Calculated properties

crystal; symmetry; system; method; remark; shortest distance between two atoms [Å]
CdO (cadmium oxide); F-43m; (110) facet, 5.4 Å film; PBEsol; doubtful; 2.064
B2 Ba2 Ca1 O6; C2/m; -; PBEsol; -; 1.388
Cu3 In2 O6 Sc1; C2/m; -; r2SCAN; -; 1.825
NiO; Fm-3m; (110) surface, 4.5 Å film; PBE; not the ground state; 1.940
As3 Ga2 In2 P1; Cm; -; PBEsol; -; 2.429
Pb4 S3 Te1; C2/m; -; PBE; -; 3.005
HfZrO4; Pc; -; PBE; -; 2.038
Cu2Ni3Sn2; C2/m; -; PBE; -; 2.430
Hf2 N5 W2; C2/m; -; PBEsol; -; 2.008
Ge1 Ni2 Si1; P21/m; -; PBE; -; 2.289
Ti3MoSi2C6; C2; -; r2SCAN; -; 1.890
Ge1 N4 Si1 Sn1; P21/m; -; LDA; -; 1.719
Li2TiO3 (lithium metatitanate); C2/c; -; PBEsol; -; 1.949
C2/c clinoferrosilite (ferrous metasilicate); -; -; PBE; -; 1.629
Cd3 Mg1 S4; P21/m; -; PBEsol; -; 2.623
Al3 Cu1; C2/m; -; PBEsol; -; 2.632